Calculated properties

Crystal, Space group, System, Functional, Result
GaAl3O6, R3, "Sn substituting for Al (site 2 of 3), 8.33% Sn", GGA-PBEsol, largest single-site spin moment (m_max) 0.312 μB
monoclinic ordered Al0.5Ga0.5As, Cm, "(010) slab, film thickness 11.9 Å", r²SCAN, electron affinity 3.81 eV